Calculated properties

crystal & space group & system & method & density of states within about 0.2 eV of the Fermi energy [states/eV per atom] \\
\hline
Co$_2$Sc$_2$Si & Immm, No. 71 & - & DFT-r2SCAN & 0.844 \\
(11$\bar{2}$0)-oriented ZnMgSr surface & P$\bar{6}$m2, No. 187 & 9.6 Å thick & DFT-PBEsol & 0.941 \\